[PBEsol ΔSCF on r2SCAN geometries] zinc-blende ZnSe (F-43m), Cl on Se's site next to Li on Zn's site, charge 0, atom: Se with 3 Zn at 2.41 to 2.42 Å and 1 Li at 2.48 Å, 2.5 Å from the defect (remark: such values missed their lab check, which had only other elements): Se 3d core-level shift (CLS) referenced to the ideal bulk crystal = -0.39 eV